Computed values

Compound, Symmetry, Case, expt., Theory, Remark, Result
Hf10Ta2Be4HgSi8Te4, "Cmmm, #65", -, -, r2SCAN+rVV10, -, bulk modulus 52 GPa
Zr4Ti2TaMoSe16, "C2/m, #12", -, -, HSE06, -, computed band gap 0.40 eV
LaBO3, C2/c, -, "LaBO3 (high-temperature monoclinic, P21/m): density 5.12 g/cm³ (X-ray density)", r²SCAN, -, density 5.21 g/cm³; energy above competing phases 32 meV/atom; cohesive energy 7.02 eV/atom
Nb6As2S7, "Cm, #8", -, -, r²SCAN, -, volume 18.1 Å³/atom
MgNiPt4Zn4, P4/m, -, -, r²SCAN, -, net moment 0.00 μB/atom
Hf3Mo5Si4, "Pm, #6", -, -, r²SCAN, -, volume 16.0 Å³/atom
NaY2Al3Hf2O12, "I4_1/acd, #142", -, -, an estimate of Ce³⁺'s light (r2SCAN+U ΔSCF and a learned potential's force constants), -, estimated Stokes shift of Ce³⁺ 0.24 eV; estimated width of each of Ce³⁺'s two emission bands at 300 K 209 meV
PdPtGaAl, "P2_1, #4", -, -, r²SCAN, -, net moment 0.00 μB/atom
Sc3AlO6, "Ia-3, #206", (1 1 1) surface, -, r²SCAN, -, surface energy 1.09 J/m2
Sr12Pd12Ag12Zn8Ga, "Pm-3m, #221", -, -, r²SCAN, -, net moment 0.00 μB/atom
Ti7Ta2Sn2C6As2, R-3m, -, -, r²SCAN, -, energy of formation -0.84 eV/atom
Li3Hf9N11, P2/m, -, -, r²SCAN, -, volume 11.1 Å³/atom
CoNi2CuGa6, "P3m1, #156", (01-12) surface, -, r²SCAN, -, adsorption energy of whole H2O in r2SCAN -0.45 eV
CaCoPt4AuSn, "Pmmn, #59", (0 0 1) surface, -, r²SCAN, "on (001), O next to Ca, H to Pt", energy of H2O's fragments side by side in r2SCAN -0.97 eV
Li2ZnSe2, P-4m2, -, -, "derived from HSE06, and from the study of doping limits (r2SCAN+rVV10, against HSE06's band edges)", -, span between the two doping limits 1.44 eV
ordered IrAsTe0.375Se0.625, "P1, #1", -, -, r2SCAN+rVV10, -, volume 18.8 Å³/atom